First-principles data

Formula  Space group  System  Method  Remark  Result
Au3InO2  Pmma  +2.25% strain along [001], no Poisson relaxation  r²SCAN  -  electronic density of states near the Fermi level (within about 0.4 eV) 0.153 states/eV per atom; strain energy 1.684 meV per atom; uniaxial tensile stress (negative in compression) 1.508 GPa
Sn2ScTaBe2  P-3m1  at 4 GPa  GGA-PBE  -  V/N 16.8 Å3/atom
Cr2AlAs  P21  +3% biaxial strain in the (100) plane, other dimensions held  GGA-PBEsol  doubtful  average nearest-neighbor distance ⟨dNN⟩ 2.417 Å; minimum distance from Al to its nearest neighbors 2.514 Å; maximum first-shell bond length around aluminum 3.133 Å
Sn4ZnCdO10  Amm2  -1% (010) biaxial strain  HSE06@PBE  -  calculated energy band gap 2.39 eV
Ta7Co6B8  P6/m  -  GGA-PBE  -  lattice parameter a 8.893 Å; lattice parameter c 3.286 Å
PbSiGe2  Cm  cell parameters taken from SnSiGe2  GGA-PBEsol  -  electronic density of states near the Fermi level (within about 0.4 eV) 0.152 states/eV per atom
Cu2CdPb  Fm-3m  -  PET-OMat-S (machine-learned potential)  without LO-TO splitting  highest-frequency Γ mode without LO–TO splitting 110 1/cm
ordered CdS0.8Te0.2  R3m  -  GGA-PBEsol  -  formation energy from the elements -0.54 eV atom⁻¹
HgSiBi2  P3m1  at 4.5 GPa  GGA-PBEsol  -  lattice parameter a 4.379 Å; lattice parameter c 7.440 Å; ρ 8.691 g/cc; average nearest-neighbor distance ⟨dNN⟩ 2.660 Å; minimum distance from Hg to its nearest neighbors 2.754 Å; maximum first-shell bond length around mercury 2.793 Å
Si3C2Sn  I-4m2  -  GGA-PBEsol  -  electronic density of states near the Fermi level (within about 0.2 eV) 0.259 states/eV per atom
HfTiCrN3  I4mm  shear strain of +4.5% between the [110] and [001] directions  GGA-PBEsol  -  total magnetic moment per atom 0.34 Bohr magnetons per atom
Ru2Hf2AsP  P-6  -  SevenNet-0 (machine-learned potential)  -  isotropic shear modulus μ (Hill approximation) 39.25 GPa; aggregate Young's modulus Y (VRH) 110.5 GPa; elastic stiffness c11 259.1 GPa; elastic stiffness c12 169.5 GPa; elastic stiffness c13 178.8 GPa; elastic stiffness c33 230.2 GPa
B2NAs  P-6m2  -  rev-vdW-DF2  doubtful  lattice parameter c 6.688 Å
VLiF3  R-3  -  MS2  -  total magnetic moment per atom 0.00 Bohr magnetons per atom
NiPt5Co10  Pm  -  GGA-PBEsol  -  V/N 12.1 Å3/atom
ordered Si0.5Ge0.25Sn0.25  P3m1  -  r²SCAN  -  lowest q = 0 optical phonon frequency ν_opt (minus sign if imaginary) 56.56 1/cm